Computed values

Compound	expt.	Theory	Remark	Result
monoclinic ZnSiO<sub>3</sub> (100) on rhombohedral ZnTiO<sub>3</sub> (0001)	-	r2SCAN+rVV10 with HSE06 band edges	-	valence offset (film less substrate) -0.31 eV; conduction offset (film less substrate) 0.48 eV
orthorhombic TaVO<sub>5</sub> (010) on cubic SrF<sub>2</sub> (111)	-	r2SCAN+rVV10 with HSE06 band edges	-	valence offset (film less substrate) 1.69 eV; conduction offset (film less substrate) -3.88 eV
I-42d SiO2(110) on P2/c ScTaO4(010)	-	r2SCAN+rVV10 with HSE06 band edges	-	valence offset (film less substrate) -0.72 eV; conduction offset (film less substrate) 1.31 eV
cubic GaN (110) on hexagonal InGaO<sub>3</sub> (10-12)	-	r2SCAN+rVV10 with HSE06 band edges	-	valence offset (film less substrate) 1.45 eV; conduction offset (film less substrate) 1.16 eV
P-4m2 InGaAs2(112) [zincblende (110)] on I-42d CuAlTe2(110), fit 2	-	HSE06 hybrid DFT	not checked against measurements	valence offset (film less substrate) -0.02 eV; conduction offset (film less substrate) -1.54 eV
tetragonal Ba<sub>2</sub>OTe (001) on tetragonal Cu<sub>2</sub>ZnSiTe<sub>4</sub> (110)	-	r2SCAN+rVV10 with HSE06 band edges	-	valence offset (film less substrate) -0.51 eV; conduction offset (film less substrate) 1.03 eV
tetragonal CdGeAs<sub>2</sub> (110) on tetragonal AgGaSe<sub>2</sub> (110), coincidence cell 3	-	r2SCAN+rVV10 with dielectric-dependent hybrid r2SCAN band edges	this method missed its lab check	valence offset (film less substrate) 0.79 eV; conduction offset (film less substrate) -0.36 eV
cubic CdSe (110) on zinc-blende ZnTe (110)	the interface of ZnTe with CdSe (zincblende): valence band offset = 0.64 eV (in size, film, type II alignment, x-ray photoelectron spectroscopy)	HSE06 hybrid DFT	-	valence offset (film less substrate) -0.89 eV
P21/c TaON(11-1) on Pnma Ca2GeO4(101)	-	r2SCAN+rVV10 with HSE06 band edges	-	valence offset (film less substrate) 1.68 eV; conduction offset (film less substrate) -0.69 eV
tetragonal InGaP<sub>2</sub> (100) [zincblende (110)] on tetragonal AlInAs<sub>2</sub> (100) [zincblende (110)]	-	r2SCAN+rVV10 with dielectric-dependent hybrid r2SCAN band edges	not checked against measurements	valence offset (film less substrate) -0.20 eV; conduction offset (film less substrate) 0.10 eV
tetragonal XeF<sub>2</sub> (110) on orthorhombic YAlO<sub>3</sub> (001)	-	r2SCAN+rVV10 with HSE06 band edges	-	valence offset (film less substrate) -0.81 eV; conduction offset (film less substrate) -4.28 eV
F-43m CdSe(110) on F-43m CdS(110)	-	r2SCAN+rVV10 with dielectric-dependent hybrid r2SCAN band edges	-	valence offset (film less substrate) 0.67 eV
monoclinic Y<sub>2</sub>SiO<sub>5</sub> (20-1) on monoclinic ZnV<sub>2</sub>O<sub>6</sub> (10-1)	-	r2SCAN+rVV10 with HSE06 band edges	-	valence offset (film less substrate) 0.06 eV; conduction offset (film less substrate) 3.04 eV
hexagonal MoS<sub>2</sub> (0001) on rhombohedral Sr<sub>2</sub>NI (0001)	-	r2SCAN+rVV10 with HSE06 band edges	-	valence offset (film less substrate) 0.57 eV; conduction offset (film less substrate) -0.78 eV
triclinic HfZrO<sub>4</sub> (101) [baddeleyite (-101)] on orthorhombic MgGeN<sub>2</sub> (100)	-	r2SCAN+rVV10 with HSE06 band edges	-	valence offset (film less substrate) -0.80 eV; conduction offset (film less substrate) 0.40 eV
I4/mmm Bi2O2Se(103) on C2/c LiTa3O8(11-1)	-	r2SCAN+rVV10 with HSE06 band edges	-	valence offset (film less substrate) 1.78 eV
SiC (110) (F-43m) on tetragonal BaTe<sub>3</sub> (100)	-	r2SCAN+rVV10 with HSE06 band edges	-	valence offset (film less substrate) -1.02 eV; conduction offset (film less substrate) -0.18 eV
tetragonal BaTiO<sub>3</sub> (100) on monoclinic BiS<sub>2</sub> (10-1)	-	r2SCAN+rVV10 with HSE06 band edges	-	valence offset (film less substrate) -1.78 eV
perovskite GdScO<sub>3</sub> (001) on cubic MgAl<sub>2</sub>O<sub>4</sub> (110)	-	r2SCAN+rVV10 with HSE06 band edges	4f levels left out	valence offset (film less substrate) 0.50 eV; conduction offset (film less substrate) -0.49 eV
cubic SiC<sub>2</sub>N<sub>4</sub> (110) on trigonal HfSe<sub>2</sub> (0001)	-	r2SCAN+rVV10 with HSE06 band edges	-	valence offset (film less substrate) -3.05 eV; conduction offset (film less substrate) 1.52 eV
tetragonal Si<sub>3</sub>Ge (112) [diamond structure (110)] on perovskite GdGaO<sub>3</sub> (001)	-	r2SCAN+rVV10 with HSE06 band edges	4f levels left out	valence offset (film less substrate) 4.16 eV; conduction offset (film less substrate) -0.84 eV
orthorhombic GeSe (001) on c-BN (110)	-	r2SCAN+rVV10 with HSE06 band edges	-	valence offset (film less substrate) 2.44 eV; conduction offset (film less substrate) -2.02 eV
rhombohedral Sr<sub>3</sub>P<sub>2</sub>O<sub>8</sub> (0001) on rhombohedral In<sub>6</sub>WO<sub>12</sub> (0001)	-	r2SCAN+rVV10 with HSE06 band edges	-	valence offset (film less substrate) 0.32 eV; conduction offset (film less substrate) 4.14 eV
I-42d AgAlTe2(110) on P-4m2 InGaSb2(112) [zincblende (110)], fit 2	-	r2SCAN+rVV10 with HSE06 band edges	not checked against measurements	valence offset (film less substrate) -0.90 eV; conduction offset (film less substrate) 0.95 eV
cubic CuBr (110) on tetragonal AlGaAs<sub>2</sub> (112) [zincblende (110)], coincidence cell 2	-	r2SCAN+rVV10 with HSE06 band edges	not checked against measurements	valence offset (film less substrate) -0.49 eV; conduction offset (film less substrate) -0.05 eV
cubic CdF<sub>2</sub> (110) on tetragonal CuBSe<sub>2</sub> (101)	-	r2SCAN+rVV10 with HSE06 band edges	-	valence offset (film less substrate) -4.35 eV; conduction offset (film less substrate) -1.47 eV
orthorhombic Ta<sub>3</sub>N<sub>5</sub> (110) on hexagonal WSe<sub>2</sub> (0001)	-	r2SCAN+rVV10 with HSE06 band edges	-	valence offset (film less substrate) -0.72 eV; conduction offset (film less substrate) 0.10 eV
P63/mmc Li3P(10-11) on P21/c HfO2(10-1)	-	r2SCAN+rVV10 with HSE06 band edges	-	valence offset (film less substrate) 3.11 eV; conduction offset (film less substrate) -1.27 eV
rhombohedral KBrO<sub>3</sub> (11-20) on rhombohedral Al<sub>6</sub>Ge<sub>5</sub> (10-11)	-	r2SCAN+rVV10 with HSE06 band edges	-	valence offset (film less substrate) -3.01 eV; conduction offset (film less substrate) 0.97 eV
Fm-3m MnS(100) on Fm-3m SrTe(100)	-	r2SCAN+rVV10 with HSE06 band edges	-	valence offset (film less substrate) -0.24 eV; conduction offset (film less substrate) 0.39 eV
orthorhombic P (010) on cubic GaAs (110)	-	r2SCAN+rVV10 with HSE06 band edges	-	valence offset (film less substrate) 0.57 eV; conduction offset (film less substrate) -0.35 eV
orthorhombic Ca<sub>2</sub>Sn (100) on SiO<sub>2</sub> (001) (I-42d)	-	r2SCAN+rVV10 with HSE06 band edges	-	valence offset (film less substrate) 6.97 eV; conduction offset (film less substrate) -0.48 eV